Calculated properties

Formula  Symmetry  System  Functional  Remark  Specific surface energy [J m-2]
Np2Rh2In (1 0 0)  No. 127  t_film = 3.7 Å  HSE06  doubtful: it includes the strain energy of another functional's geometry  1.00
LaYBC2 (1 0 0)  No. 107  t_film = 9.4 Å  HSE06  doubtful: it includes the strain energy of another functional's geometry  1.50